MnTl$_{2}$Bi$_{2}$ (Ibam)
functional: r2SCAN
ΔE$_{f}$: 0.05 eV per atom

CsMnTe$_{2}$ (I$\bar{4}$m2)
functional: r²SCAN+rVV10
ΔE$_{f}$: -0.76 eV per atom

Cs$_{3}$Sn$_{2}$Br$_{7}$ (I4/mmm)
functional: HSEsol
ΔE$_{f}$: -1.41 eV per atom

BiOBr (Pnma)
functional: PBE
ΔE$_{f}$: -1.04 eV per atom
experimental value: BiOBr (P4/nmm): formation enthalpy = -297 kJ/mol

KCuSiAs$_{2}$ (I$\bar{4}$m2)
functional: r²SCAN+rVV10
ΔE$_{f}$: -0.26 eV per atom

Mg$_{2}$Zr$_{7}$Pt (P4/mmm)
functional: r2SCAN
ΔE$_{f}$: -0.15 eV per atom

LaPdBi2 (P4/nmm)
functional: r²SCAN+rVV10
ΔE$_{f}$: -0.82 eV per atom

Be$_{4}$NpN$_{4}$ (I4/m)
functional: r2SCAN
ΔE$_{f}$: -1.22 eV per atom

Ta$_{3}$Mo$_{3}$BP$_{2}$ (P$\bar{6}$2m)
functional: r2SCAN
ΔE$_{f}$: -0.68 eV per atom

Ga(NH3)H3 (Pmn21)
functional: r2SCAN
ΔE$_{f}$: -0.16 eV per atom

LiBaNbS$_{4}$ (I$\bar{4}$)
functional: r²SCANh
ΔE$_{f}$: -1.63 eV per atom

GaCrS$_{2}$ (R$\bar{3}$m)
functional: PBE
ΔE$_{f}$: -0.50 eV per atom